Ti₂V₃S₄Se₆ (space group P3m1), with the lattice vectors of Ti₂Sn₃S₄Se₆ by HSE03 -> calculated band gap 0.00 eV
SrO₂ (strontium dioxide) (space group Cmcm) by GW (G0W0 from HSE06) -> calculated band gap 5.75 eV
Sc₃AlN₄ (space group Pmmn) by TASK -> calculated band gap 1.03 eV
Na₂CuPS₄ (space group I-42m) by GW (G0W0 from HSE06) -> calculated band gap 3.17 eV
RuAu₅ (space group Cmmm) by DFT (LDA) -> calculated band gap 0.00 eV
NaRb₂TlBr₆ (space group R-3), with the lattice vectors of NaRb₂TlCl₆ by DFT-HSE06 -> calculated band gap 2.52 eV
AlInGa₂O₄F₄ (space group Amm2) by DFT-HSE06 -> calculated band gap 3.99 eV
Ga₂TeS (space group P-3m1), +2.25% shear, axes [1-100] and [0001] by evGW0@r²SCAN -> calculated band gap 1.85 eV
Zn₇Sb (space group P-6m2) by DFT-HSE06 -> calculated band gap 0.00 eV
LaHfNbO₆ (space group P-31c), biaxial ε_∥ = -1%, (0001) plane by DFT-HSE06 -> calculated band gap 5.45 eV
SnSi3 (space group P-4m2), -1.5% uniaxial strain along [100] by DFT-HSE06 -> calculated band gap 0.60 eV
Al₃GaO₄ (space group P1), uniaxial strain ∥ [001]: +1.2% by evGW@r²SCAN -> calculated band gap 4.80 eV
Rb4Ta3NbO12 (space group Im-3m), on the lattice of K4Ta3NbO12 by vdW-DF2 -> calculated band gap 1.93 eV
SnGeSi₄ (space group I-4m2), +2.4% shear, axes [110] and [001] by PBE0 -> calculated band gap 1.48 eV
wurtzite CdO (space group P63mc), started as wurtzite by HSE12s -> calculated band gap 1.40 eV [experimental value: CdO (Fm-3m): optical gap = 2.5 eV]
BSi₂As (space group I-42d) by TPSSh -> calculated band gap 0.53 eV